Computed values

A15 Ti₃Ir ([001] axis strained uniaxially by +1%) was studied in MACE-MPA-0 (machine-learned potential), where its energy relative to the unstrained cell equals 0.433 meV/atom and its uniaxial stress, positive in tension equals 0.921 GPa.

A15 niobium-three-tin [Pm-3n] ((110) plane strained biaxially by -3%, remaining dimensions unchanged) was studied in HSE06 hybrid DFT, where its energy relative to the unstrained cell equals 32.47 meV/atom and its mean in-plane stress, positive in tension equals -12.72 GPa.

CeCoGeH [P4/nmm] (-2.4% (110) biaxial strain) was studied in CHGNet 0.3.0 (machine-learned potential) (remark: doubtful: it relaxed to a cell whose proportions differ from the given one's by over 8%), where its energy relative to the unstrained cell equals 5.529 meV/atom and its mean in-plane stress, positive in tension equals -2.651 GPa.

Within r2SCAN+D3(BJ), C20H16Br2 [P-1] (+1.5% biaxial strain in the (001) plane) is found to have an energy relative to the unstrained cell of 0.201 meV/atom and a mean in-plane stress, positive in tension of 0.246 GPa.

CoAgCu₃ [R3m] (-3% (0001) biaxial strain) was studied in r2SCAN meta-GGA (remark: doubtful: two programs disagree under PBEsol), where its energy relative to the unstrained cell equals 26.65 meV/atom.

Within r2SCAN meta-GGA, CaN₆ [Fddd] (-2.4% (100) biaxial strain) is found to have an energy relative to the unstrained cell of 5.046 meV/atom and a mean in-plane stress, positive in tension of -2.158 GPa.

ordered Ge₀.₅Si₀.₅O₂ [P-42₁m] ((001) plane strained biaxially by +1.6%, remaining dimensions unchanged) was studied in rigid-ion Morse (force field), where its energy relative to the unstrained cell equals 7.963 meV/atom and its mean in-plane stress, positive in tension equals 8.501 GPa.

Within PET-MAD-S 1.6+D3(BJ) (machine-learned potential), α-nitrogen (N) (+1.5% [001]/[110] shear strain) is found to have an energy relative to the unstrained cell of -0.622 meV/atom and a shear stress of 0.021 GPa.

Pb₅HgSe₆ [C2/m] (+1.5% (001) biaxial strain) was studied in r2SCAN meta-GGA, where its energy relative to the unstrained cell equals 2.527 meV/atom and its mean in-plane stress, positive in tension equals 0.955 GPa.

Within r2SCAN meta-GGA, USn [R-3m] ([0001] axis strained uniaxially by +2.4%) (remark: doubtful) is found to have an energy relative to the unstrained cell of 7.416 meV/atom.

Mg2PbCl6 [P-31m] (+3% biaxial strain in the (0001) plane, other dimensions held) was studied in DFT (PBEsol), where its energy relative to the unstrained cell equals 11.59 meV/atom and its mean in-plane stress, positive in tension equals 2.499 GPa.

ordered Mg₀.₅Zn₀.₅O [Cm] (-1.6% (001) biaxial strain) was studied in rigid-ion Morse (force field), where its energy relative to the unstrained cell equals 3.004 meV/atom and its mean in-plane stress, positive in tension equals -2.557 GPa.

Within OFR2, SrPbMo₂O₈ [I-4] ([001] axis strained uniaxially by -1.6%) is found to have an energy relative to the unstrained cell of 0.966 meV/atom and a uniaxial stress, positive in tension of -1.216 GPa.

Within MACE-MPA-0 (machine-learned potential), K₂MnCl₄Br₂ [I4/mmm] (under uniaxial strain of +2.4% in the [001] direction, other dimensions fixed) is found to have an energy relative to the unstrained cell of 0.877 meV/atom and a uniaxial stress, positive in tension of 0.403 GPa.

Within MACE-MPA-0 (machine-learned potential), In₂Ga₂P₃Sb [Cm] (+1.5% (010) biaxial strain) is found to have an energy relative to the unstrained cell of 3.739 meV/atom and a mean in-plane stress, positive in tension of 1.519 GPa.

Cu₄AlGa₂BS₈ [C2] (-1.5% (001) biaxial strain) was studied in MACE-MPA-0 (machine-learned potential), where its energy relative to the unstrained cell equals 3.626 meV/atom and its mean in-plane stress, positive in tension equals -2.196 GPa.

Cs₃Ag₂I [P4/mmm] ([100] axis strained uniaxially by -1.5%) was studied in r2SCAN meta-GGA, where its energy relative to the unstrained cell equals 0.562 meV/atom and its uniaxial stress, positive in tension equals -0.232 GPa.

Ba₂LaTaO₆ [P2₁/c] ((010) plane strained biaxially by +2.4%, remaining dimensions unchanged) was studied in PET-MAD-S 1.6 (machine-learned potential), where its energy relative to the unstrained cell equals 16.12 meV/atom and its mean in-plane stress, positive in tension equals 6.263 GPa.

ordered ZnGa₀.₅Al₀.₅ [C2/m] (-2.4% (001) biaxial strain) was studied in DFT (PBEsol) (remark: doubtful), where its energy relative to the unstrained cell equals 10.23 meV/atom.

La₂Y₃LuO₉ [P3m1] ([0001] axis strained uniaxially by -3.6%) was studied in SevenNet-0 (machine-learned potential), where its energy relative to the unstrained cell equals 6.117 meV/atom and its uniaxial stress, positive in tension equals -3.589 GPa.

Sr₃Ta₂TiO₉ [P-3m1] ([11-20] axis strained uniaxially by -2.4%) was studied in SevenNet-l3i5 (machine-learned potential), where its energy relative to the unstrained cell equals 4.059 meV/atom and its uniaxial stress, positive in tension equals -4.141 GPa.

Within PET-OMat-S (machine-learned potential), SrCu [R-3m] (+1.5% (0001) biaxial strain) is found to have an energy relative to the unstrained cell of 2.681 meV/atom and a mean in-plane stress, positive in tension of 0.904 GPa.

Within DFT (PBEsol), YMn3Ga9 [C2/m] (+3% uniaxial strain along [001], other dimensions held) (remark: doubtful) is found to have an energy relative to the unstrained cell of 7.027 meV/atom.

RbKH₂I₄ [I422] ([100] axis strained uniaxially by +3%) was studied in DFT (PBEsol), where its energy relative to the unstrained cell equals 1.216 meV/atom and its uniaxial stress, positive in tension equals 0.397 GPa.